DFT results

Crystal, Space group, System, Functional, Result
CsNaPH (11-20) surface, P3m1, t_film = 15.2 Å, HISS, computed minimum direct energy gap 1.866 eV
calcium zinc fluoride CaZnF5, C2/c, "substitutional mercury impurity at the zinc site (HgZn), sublattice concentration 1/4", r²SCAN, cell length a 8.980 angstrom; length of lattice vector b 6.487 angstrom; c-axis length 7.818 angstrom; average distance from the dopant site to its 6 nearest neighbors 2.094 angstrom; relative change in volume per atom 3.271 %
Mg2TiIn3S8, R-3m, "Al substituting for Mg, 1 in 4", WC, DOS within ~0.4 eV of E_F 0.276 states/eV per atom; spin polarization near the Fermi level 64.71 %; M_tot per cell 2.586 μB; highest spin magnetic moment among all atomic sites 1.019 μB
potassium strontium antimonide KSrSb, P6_3/mmc, "(10-10)-oriented surface, t_film = 5.0 Å", HSE06, E_vac − E_F 3.44 eV
VRh3, Pm-3m, "Y substituting for V, 1 in 8", PBEsol, DOS within ~0.4 eV of E_F 0.740 states/eV per atom
Ba2SrAu3Zn6Ga3, Fmm2, -, r2SCAN+D4, computed electronic band gap 0.00 eV
Ag2ZnSiO4 (100) surface, I-4, t_film = 9.9 Å, LDA, conduction band minimum below the vacuum level 5.59 eV
cesium palladium sulfide Cs2PdS2, Immm, "(010)-oriented surface, t_film = 7.4 Å", HSE12s, computed minimum direct energy gap 2.110 eV